Computed values

## ordered Mg0.25Zn0.75Se (No. 215), Zn-site Rh (Rh(Zn)), alloy with ordered site occupancies
DD-RSH-CAM results
remark: less sure for a partly filled d or f shell
charge-state transition level (+/0) referenced to the VBM: 0.38 eV
donor ionization energy (+/0): 3.00 eV
acceptor ionization energy (0/−): 2.49 eV
charge-state transition level (0/−) under the CBM: 0.88 eV

## amorphous In-Ga mixed oxide with a molar In-to-Ga ratio of 1:5, O atom (bonded to 3 Ga at 1.81 to 1.95 Å), melt-quench model no. 3, without defects
DFT (r2SCAN) results
remark: such values missed their lab check; a learned potential made the glass
NQCC C_Q for ¹⁷O: 5.76 MHz
EFG tensor asymmetry: 0.06

## fcc Cu Σ5(210)[001] symmetric tilt grain boundary with substitutional Ru, 0.14 nm² of GB area per Ru atom, stretched perpendicular to the GB plane at 0 K, in-plane lattice parameters fixed, bicrystal of 30 sites, 3.6 Å minimum width, GBs 12 Å apart, strain measured from the undoped bicrystal length, tension taken as positive
DFT-PBEsol results
tensile stress at 18% strain: 21.3 GPa
tensile stress at 21% strain: 22.5 GPa
tensile stress at 24% strain: 23.1 GPa
tensile stress at 27% strain: 23.3 GPa
tensile stress at 28.5% strain: 23.3 GPa
tensile stress at 29.25% strain: 23.3 GPa

## monoclinic ZrO2 (P21/c), Pd on Zr's site, charge -1, spin 1/2, about C1 symmetry, nucleus: O with 2 Zr at 2.00 to 2.08 Å and 1 Pd at 2.24 Å, 2.24 Å from the atom with the most spin
hybrid DFT (HSE06) results
PAW-sphere p spin population of the atom: 0.104 electrons

## hydroxylated wurtzite ZnO(0001) (5.6 bridging OH nm⁻²), reaction O-InMe(dmp)* + H2O → O-In(OH)(dmp)* + CH4 (co-reactant's ligand exchange; following O-H* + InMe2(dmp) → O-InMe(dmp)* + CH4; the grafted In is bonded to one O and one OH of the surface; dmp = 3-dimethylaminopropyl), surface supercell of 1.08 nm²
transition-state theory on ωB97M-V//r²SCAN+rVV10 results
remark: r2SCAN+rVV10 missed its lab check on barriers; a higher saddle may lie on the way; other bonds change too; the polar slab has an unscreened field; the reference surface relaxed to a lower form
log10 of the rate in s⁻¹ per unoccupied site for gas-phase reactant at 1 Torr crossing the barrier at 200 °C: -4.9
log10 of the rate in s⁻¹ per unoccupied site for gas-phase reactant at 1 Torr crossing the barrier at 300 °C: -3.7
log10 of the rate in s⁻¹ per unoccupied site for gas-phase reactant at 1 Torr crossing the barrier at 400 °C: -2.8
log10 of the rate coefficient in s⁻¹ for crossing the barrier out of the adsorbed state at 100 °C: -7.5
log10 of the rate coefficient in s⁻¹ for crossing the barrier out of the adsorbed state at 200 °C: -3.0
log10 of the rate coefficient in s⁻¹ for crossing the barrier out of the adsorbed state at 300 °C: -0.1

## bare Ge(100) in the p(2×2) buckled-dimer reconstruction, F atom (bonded to C; F-C 1.37 Å; one of 4 alike) of intact adsorbed hexafluorobutadiene, adsorbed at an areal density of 0.78/nm²
PBEsol ΔSCF on r²SCAN+rVV10 geometries results
remark: its lab check passed, but had no case like this
F 1s binding energy (referenced to the vacuum level of the adsorbate-free surface, calibrated to one measured line): 691.15 eV

## intralayer interstitial Nb in free-standing monolayer MoS2 (2H phase)
hybrid DFT (HSE06) results
remark: the same atoms are lower as another defect; such values missed their lab check
charge-state transition level (2+/+) referenced to the VBM: -0.44 eV
charge-state transition level (2+/+) under the CBM: 2.66 eV
(+2/+1) charge transition level relative to the vacuum level: -6.81 eV
charge-state transition level (+/0) referenced to the VBM: 0.41 eV
donor ionization energy (+/0): 1.81 eV
(+1/0) charge transition level relative to the vacuum level: -5.97 eV

## aqueous Si–N bond breaking in Si(NH2)(OH)2–NHSiH3 (model cluster for silicon nitride) by the HO2⁻ ion without breaking its O–O bond, 3 added explicit waters, c(etchant) = 1 mol/L, associative path instead of the lowest path located
LC-ωPBE-D3(BJ)/SMD//B3LYP-D4 results
remark: this method missed its lab check; ωB97M-V's Si-N barriers are far below those from measured etch rates
largest free energy barrier at 25 °C measured from the reactants or any preceding minimum: 53.9 kJ mol⁻¹

## Ni(CH3CH(CH3)NCHCHNC(CH3)CH3) adsorbed on Ni/Si-terminated NiSi(010) (axes b < a < c)
rev-vdW-DF2 results
net QTAIM charge on the adsorbate: -2.05 e
work function change upon adsorption at one adsorbate per 1.73 nm²: -0.79 eV
top harmonic vibrational frequency of the adsorbed species: 3095 cm-1

## wurtzite GaN alloyed with Be and Ge at 12.5% and 12.5% of the cation sites, respectively, zero stress, single Ga36Be6Ge6N48 SQS, lowest-energy unconstrained switching path found, 48 f.u. reversed
DFT (r2SCAN) results
remark: not checked against measurements
energy barrier for polarization reversal: 95.4 meV per formula unit

## Si–Si bond rupture in aqueous medium with OH⁻ as the etching species (silicon represented by the cluster SiH(SiH3)2–SiH3), etchant at 1 mol/L, no additional explicit waters, associative path
LC-ωPBE-D3(BJ)/SMD//B3LYP-D4 results
remark: this method missed its lab check; with so few waters the separated reactants lie too high, so the etchant seems too reactive
reactant-complex free energy at 25 °C, referenced to the free reactants: 19.7 kJ mol⁻¹
first transition-state free energy referenced to the reactants at infinite separation (silicon–oxygen bond formation, 25 °C): 36.7 kJ mol⁻¹
G(first intermediate, adduct) − G(separated reactants) at 25 °C: -4.6 kJ mol⁻¹
Gibbs energy change from the separated reactants to transition state 2 (Si–Si bond scission) at 25 °C: 24.0 kJ mol⁻¹
relative free energy of the bond-cleaved second intermediate bearing a new group on its center (25 °C, sum of isolated reactants set to zero): 7.7 kJ mol⁻¹
Gibbs free energy of TS3 (H transfer) relative to the separated reactants at 25 °C: 12.4 kJ mol⁻¹

## bare Ta(110), reaction Hf(NMe2)4 → Hf(NMe2)3* + NMe2* (dissociative adsorption), 1.23 nm² cell
r²SCAN+rVV10 results
ZPE(TS) − ZPE(adsorbed state): -0.04 eV
ZPE(TS) − ZPE(separated reactants): -0.08 eV
ZPE(adsorbed state before reaction) − ZPE(separated reactants): -0.04 eV
change in zero-point energy from the separated reactants to the product: -0.07 eV

## MoF6(ads) → MoF5(ads) + F(ads) on MoSi2(112) (tetragonal, Si termination, I precoverage 4.8 nm⁻²), A = 1.24 nm²
rev-vdW-DF2 results
remark: this method missed its lab check on clean surfaces' barriers; the surface itself rearranges; the layer rearranges into a higher form than its reference, and a lower one may exist; the clean surface's value is doubtful
change in transition-state energy from the clean surface, with both energies relative to the gas: 1.35 eV

## gas-phase ligand exchange between WH2F4 and AlH3 to form WH3F3 and AlH2F
ωB97M-V//ωB97X-D3(BJ) results
remark: not checked against measurements; part of the path wasn't followed, so the barrier may be higher
Δ‡H at 298 K referenced to the separated reactants (singlet reaction path): -60.6 kJ mol⁻¹

## amorphous In-Ga mixed oxide with a molar In-to-Ga ratio of 1:2, O atom (bonded to 1 In and 2 Ga; 2.33 Å from the defect) at interstitial H (charge -1; as H on metal; nearest metals Ga at 1.7 Å, In at 1.9 Å, In at 2.4 Å, Ga at 2.9 Å and Ga at 3.4 Å)
DFT (r2SCAN) results
remark: such values missed their lab check; a learned potential made the glass; usually not the lowest form at this charge
NQCC C_Q for ¹⁷O: 5.29 MHz
EFG tensor asymmetry: 0.41

## amorphous InGaZnO4 of low density (5.53 g/cm³), O atom (neighbours In at 2.15 Å (which has 5 O), In at 2.21 Å (5 O), In at 2.28 Å (5 O), In at 2.28 Å (5 O)), defect-free, quenched sample 8, 1 eV broadening, energy scale calibrated to ZnO's measured peak
r²SCAN with half a core hole results
remark: not checked against measurements; a learned potential made the glass
O K-edge XAS peak cross-section (1st of 4 peaks): 0.96 Mb
σ_abs at O K-edge peak 2 of 4: 0.99 Mb
σ_peak (O K-edge XAS, peak 3 of 4): 0.99 Mb
σ_abs at the 4th of 4 O K-edge maxima: 0.55 Mb